DFT results

Q: What does DFT-HSE06 give for LaAlC₃N₆ (R3c, No. 161)?
A: The calculated least direct gap is 4.79 eV.

Task: estimate the DFT-HSE06 result for SnAl₂MnN₄ (I4̄, No. 82).
Answer: calculated least direct gap 2.15 eV

Q: What does HSEsol give for Tl₂GeO₃ (P6₃/mmc, No. 194)?
A: The calculated least direct gap is 2.20 eV, the calculated band gap with spin-orbit coupling is 2.04 eV, the density is 7.25 g/cm³ and the energy above competing phases is 51 meV/atom.

Task: estimate the DFT-HSE06 result for Mg2CdZnO4 (I-42m).
Answer: calculated least direct gap 3.00 eV, calculated band gap with spin-orbit coupling 2.99 eV, density 4.69 g/cm³ and energy above competing phases 76 meV/atom